At the LC-ωPBE-D3(BJ)/SMD//B3LYP-D4 level, the aqueous cleavage of the Zn-O bond of Zn(OH)(H2O)2-OZn(OH)(H2O)2 (a cluster model of an oxide of In, Ga, Zn or Sn, such as IGZO or ITO) by HO2⁻ (keeping its O-O bond) (1 M etchant, 3 more waters treated explicitly, bond from the metal to the incoming group forms first) (remark: this method missed its lab check; includes the metal's uptake of water; the metal may hold too few waters; forms with a further bridge, which can be much lower, were left out) shows a free energy of the pre-reaction complex with respect to the isolated reactants at 25 °C of -31.2 kJ/mol.

At the transition-state theory with Eckart tunneling on ωB97M-V//ωB97X-D3(BJ) level, the protolysis of Al(CH₃CH(CH₃)O)(CH₃)₂ by CH₃SH in the gas phase, giving Al(CH₃S)(CH₃)₂ and CH₃CH(CH₃)OH (remark: this method missed its lab check on rates; overstated, as the saddle lies below the reactants) shows a common logarithm of the high-pressure limiting rate coefficient in cm³ molecule⁻¹ s⁻¹ at 100 °C of -14.3, a common logarithm of the high-pressure limiting rate coefficient in cm³ molecule⁻¹ s⁻¹ at 200 °C of -13.9, a common logarithm of the high-pressure limiting rate coefficient in cm³ molecule⁻¹ s⁻¹ at 300 °C of -14.1 and a common logarithm of the high-pressure limiting rate coefficient in cm³ molecule⁻¹ s⁻¹ at 400 °C of -14.2.

At the r2SCAN+rVV10 level, a near-interface Si dangling bond with three Si back-bonds at Al₂O₃/Si(001) (0.5 Å into the Si from interface 2, the lower (001) face of Si against Al2O3, total charge 0, reaction: among the atoms of Si-Cl + H2O, a step that breaks Si-Cl, Al-O and O-H and forms Si-O, Al-Cl and O-H) (remark: one path at one site in one model; the products have a lower arrangement; not checked against measurements) shows a final-state energy E_FS measured from the neutral passivated site and gas-phase H₂O at infinite separation of -0.65 eV.

According to transition-state theory on PBEsol, a single Al atom adsorbed on the Ti(0001) surface at a biaxial tensile strain of 1.5% (remark: not checked against measurements; only a scale, as the barrier is under 3 kT) has a single-path hopping rate in the most favorable direction at 25 °C of 3e+11 s⁻¹, a single-path hopping rate in the most favorable direction at 100 °C of 5.2e+11 s⁻¹, a single-path hopping rate in the most favorable direction at 250 °C of 9.6e+11 s⁻¹ and a single-path hopping rate in the most favorable direction at 400 °C of 1.4e+12 s⁻¹.

According to LAK on r2SCAN geometries, an O atom (neighbours Zn at 1.85 Å (which has 3 O), Zn at 1.98 Å (5 O), In at 2.17 Å (4 O); 2.78 Å from the defect) at an O vacancy holding one H (charge 0; as H on metal; the missing O was bonded to 1 In, 1 Ga and 2 Zn; nearest metals Ga at 1.9 Å, Zn at 2.0 Å, Zn at 2.3 Å, In at 2.8 Å and Ga at 3.6 Å) in amorphous multicomponent oxide with In, Ga and Zn cations in a mole ratio of 1:3:6 (remark: a learned potential made the glass; it may ionize in a larger cell; this form is never the stable one in HSE06) has a l = 0 component of the spin population in the atom's PAW augmentation sphere of 0.008 electrons and a p-projected spin density integrated over the atomic PAW sphere of 0.057 electrons.

According to r2SCAN with HSE06 band edges, Ni on Al's site in luzonite Ga3AlAs4 (space group P-43m) (an ordered alloy) (remark: this method missed its lab check on levels) has a zero-phonon line for electron capture in charge state 0 of 1.08 eV, a Franck–Condon shift for electron capture at charge 0 of 0.16 eV, an average phonon energy for electron capture in charge state 0 of 22 meV, a lower limit of the Huang-Rhys parameter for electron capture at q = 0 of 7.5, a classical NMP barrier (e⁻ capture, initial charge state 0) of 1.31 eV and a free-to-bound emission linewidth at 300 K (electron capture in charge state 0) of 0.22 eV.

At the r2SCAN+rVV10 on rescaled rev-vdW-DF2 geometries level, F out-diffusion at the Mo/Si-terminated (110) face of tetragonal MoSi₂ (1.9 F nm⁻², emergence from the most stable subsurface site (2.15–4.3 Å deep) to the most stable surface site) (remark: not checked against measurements; metastable, as a structure with a displaced host atom lies over 1 eV lower; the saddle leads to a state with a displaced host atom; not the effective barrier, as the route passes a lower minimum that would trap the atom) shows an energy of the saddle point relative to the starting site, without zero-point energy of 0.09 eV.

At the DD-r2SCAN level, sulfur on a lattice site adjacent to aluminum on a lattice site (S_Ge–Al_Ge) in diamond-cubic germanium (total magnetic moment 1 μB for q = 0 and 0 μB for q = -1) (remark: it has rearranged away from the named sites; one vibration describes it poorly; from an extrapolated curve; such barriers missed their lab check, and real ones can be far lower) shows a ΔE_b for hole capture, q = -1 (classical, from potential energy curves along the configuration coordinate) of 0.00 eV.

According to RPBE, diffusion of the pair of substitutional S and a vacancy on Al sites in bulk CsCl-type NiAl (remark: not checked against measurements; the defect's lowest form includes an antisite, and might come apart) has a migration barrier E_m of 1.93 eV.

According to DFT-r2SCAN, interstitial H at the Σ3 (111)[1-10] symmetric tilt grain boundary in diamond-cubic Si (most stable interstitial site, charge -1, one solute atom per 1.16 nm²) (remark: not checked against measurements; no finite-size charge correction) has a segregation energy from interstitial solution in bulk silicon (negative when the solute is bound) of -0.19 eV.

At the r2SCAN+rVV10 level, the Sn_2 cluster on the clean wurtzite ZnO(101̄0) surface (putative global minimum, unreacted with the surface) (remark: this method missed its lab check) shows a binding energy per atom relative to free atoms (positive = bound) of 2.93 eV.

At the r2SCAN+rVV10 level, monoclinic (P21/c) ZrO2 with In on 6.25% of the cation sites and compensating vacancies on 1.56% of the O sites (clamped to the polar phase's (111) plane at +2% biaxial strain, in its own lowest orientation, one quasi-random Zr30In2O63 cell) (remark: not checked against measurements) shows a ΔE relative to the polar Pca2_1 film of -9.0 meV per formula unit.

According to DFT-r2SCAN, Mo-segregated Ru(0001)/TaN(0001) coincidence interface, with TaN in the WC prototype and N-terminated (one solute per 1.01 nm² of interface, lattice-matched at 16:13 surface cells with a 13.9° twist, mismatch strain of 2.2% and 2.2% taken up by TaN) (remark: this method missed its lab check; an idealized interface, with no sites tried inside the TaN; the fracture surfaces are metastable) has a Rice-Wang embrittlement energy per solute atom, signed negative for embrittlers and positive for cohesion enhancers, solute ending up on the TaN fracture surface of 0.27 eV and a solute-induced change in the work of separation per unit area, with the solute left on the TaN fracture surface of 0.04 J/m².

According to PBEsol on r2SCAN+rVV10 geometries, a polar o-phase (Pca21) HfO₂ (100) film with 4 layers of metal ions and vacuum on both sides (polar axis [001], H₂O-covered surfaces (2 H₂O/25 Å² each)) (remark: not checked against measurements) has an E_rel w.r.t. monoclinic P21/c bulk and H₂O(g) at 0 K of -9.4 meV per cation.

According to rev-vdW-DF2, Si-precovered Rh(211) (3.7 Si per nm²) with adsorbed SiH₃ (in-plane cell area 1.07 nm²) (remark: this method missed its lab check on clean surfaces; an adsorbed state may be short-lived; a bond is so stretched that an adsorbate may be little more than its pieces) has a ΔE_ads relative to the clean surface (positive = weaker adsorption) of 0.06 eV.

At the HSE06 at r2SCAN's lattice level, a hydrogen interstitial defect adjacent to a vacancy on the tin sublattice (Hᵢ–V_Sn) in romarchite (stannous oxide) (charge -1, C1 but nearly Cs symmetry, local vibrational mode: the 2nd highest of 3, a bend or wag of H across its bond to O) shows a harmonic vibrational frequency of 783 1/cm.